According to r²SCAN on HSE06 geometries, an In_{Hf} center in polar orthorhombic hafnium oxide (Pca2₁) (charge 0, spin 1/2, about C1 symmetry, nucleus: O with 1 In at 2.07 Å and 2 Hf at 2.08 to 2.14 Å, 2.91 Å from the atom with the most spin) (remark: a lower, rearranged state exists; the electron may be partly the host's own) has a quadrupole coupling eQVzz/h of ¹⁷O of -3.14 MHz and a net spin on the atom (in its Voronoi cell) of 0.036 electrons.